DFT results

r²SCAN predicts that Ti5Sn2Si [I4/mcm] has a formation energy per atom of -0.56 eV per atom.

r²SCAN+rVV10 predicts that Tl8PbSnTe6 [I4/m] has a formation energy per atom of -0.36 eV per atom.

r²SCAN+rVV10 gives Cu3Y2As4 [#129] a formation energy per atom of -0.78 eV per atom.

r²SCAN predicts that Ru3B4 [P63/mmc] has a formation energy per atom of -0.23 eV per atom.